Calculated properties

Mo4Nb (100) [I4/m, no. 87], slab thickness = 10.6 Å by r2SCAN => vacuum work function 4.17 eV
Mo8Ti (100) [C2/m, no. 12], slab thickness = 18.0 Å by PBEsol => vacuum work function 4.08 eV
Mo3V2Ta3 (010) [Immm, no. 71], slab thickness = 11.2 Å by PBEsol => vacuum work function 4.76 eV
CoAsS (010) [Pmn2_1, no. 31], slab thickness = 4.5 Å by r2SCAN (remark: doubtful) => vacuum work function 4.73 eV
PtSi2 [Pnnm], (100) surface, 11.3 Å film by HSE12+SOC => vacuum work function 4.97 eV
RuTa4 (110) [I4/m, no. 87], slab thickness = 5.1 Å by PBEsol => vacuum work function 4.21 eV
CuAgYLa (110) [F-43m, no. 216], slab thickness = 7.6 Å by PBEsol => vacuum work function 3.09 eV
Ag3Pt (311) [Pm-3m, no. 221], slab thickness = 4.8 Å by optB88-vdW (remark: doubtful) => vacuum work function 4.63 eV